Hg1 Ni1 O6 Ti2 [R-3]
functional: r2SCAN+U
remark: the magnetic order is undecided
net spin moment: 0.2 Bohr magnetons per atom